Simulation summary

At the r2SCAN meta-GGA level, Zr substituting for Al (13-fold site) in Fe3Al2Si3 in P-1 (1 in 8) (remark: doubtful) shows a net μ_spin per cell of 1 μ_B and a maximum local spin moment of 1.044 μ_B.

At the r2SCAN+D3(BJ) level, V_Sn^0 (site 2 of 2) in trigonal ZrTiSn2Se8 in P3m1, No. 156 (48-atom cell) (remark: doubtful: the moment doesn't fit the electron count, so bands are partly filled on this k-mesh) shows a net μ_spin per cell of 3.779 μ_B and a maximum local spin moment of 0.474 μ_B.

At the r2SCAN+rVV10 level, Na_Ca in a sheet of CaFAt (1 in 8) (remark: doubtful: the moment doesn't fit the electron count, so bands are partly filled on this k-mesh) shows a net μ_spin per cell of 0.654 μ_B and a maximum local spin moment of 0.113 μ_B.

At the DFT-LDA level, Se_Br in monoclinic TlBr2I in C2/m, No. 12 (1 in 16) shows a net μ_spin per cell of 0.996 μ_B and a maximum local spin moment of 0.231 μ_B.

According to r2SCANh, Cd_Mn (next to 4 Co and 4 Mn) in cubic Mn2CoAl in F-43m, No. 216 (1 in 16) (remark: doubtful: the run may have ended in a false, metastable or unconverged electronic or spin state) has a net μ_spin per cell of 59 μ_B and a maximum local spin moment of 3.680 μ_B.

According to r2SCAN meta-GGA, Zn_Zr in monoclinic ZrO2 (1 in 8) has a net μ_spin per cell of 2 μ_B and a maximum local spin moment of 0.705 μ_B.

According to mTASK, Ru substituting for Ag in delafossite AgInO2 in R-3m (1 in 7) has a net μ_spin per cell of 3.074 μ_B and a maximum local spin moment of 2.484 μ_B.

According to r2SCAN meta-GGA, As substituting for Se (site 2 of 2) in ZnIn2S2Se2 in P1 (1 in 10) has a net μ_spin per cell of 1 μ_B and a maximum local spin moment of 0.434 μ_B.